Simulation summary

orthorhombic V₃ZnMgPb₂KO₁₂ [Ibca, orthorhombic] | r2SCAN+U | shear modulus G 45 GPa | Young's modulus 118 GPa
monoclinic AlBe₂F₇ [C2, monoclinic] | r²SCAN | ρ 2.85 g cm⁻³ | energy above the convex hull of competing phases 21 meV/atom | E_coh 5.36 eV atom⁻¹
trigonal Ta₃MgN₄ [P3̄m1, trigonal], (011̄4) face | r²SCAN | work function 3.14 eV
tetragonal Hg₂GeSe₄ [I4̄, tetragonal], (1 0 0) face | r2SCAN+rVV10 | specific surface energy 0.56 J m⁻²